bare Cu(111) versus methylated amorphous SiO₂ (a model of SiOCH), with 2.8 Si-CH₃ and 1.4 OH per nm², initial uptake of tricarbonyl(1,3-cyclohexadiene)ruthenium after the inhibitor (dimethylamino)trimethylsilane (100 Pa; a layer with a one-molecule gap in each cell wherever it stays, which leaves SiOCH with none), 10 Pa precursor partial pressure; transition-state theory on r²SCAN+rVV10 (no better than guessing on published processes) (remark: this method missed its lab check on sticking probabilities; first steps on ideal surfaces, not a film's selectivity; one patch of a glass that a learned potential made; the limits are for a further step that takes 1 s or no time; the slab may have a lower form; this approach missed its lab check on selectivity); lower bound on log10 of the ratio of uptake rates, Cu(111) to SiOCH, at 150 °C: 14.6; lower bound on log10 of the ratio of uptake rates, Cu(111) to SiOCH, at 250 °C: 12.8; lower bound on log10 of the ratio of uptake rates, Cu(111) to SiOCH, at 350 °C: 9.5; upper limit of log10 of the uptake rate on Cu(111) over that on SiOCH at 150 °C: 15.6; upper limit of log10 of the uptake rate on Cu(111) over that on SiOCH at 250 °C: 14.8; upper limit of log10 of the uptake rate on Cu(111) over that on SiOCH at 350 °C: 13.5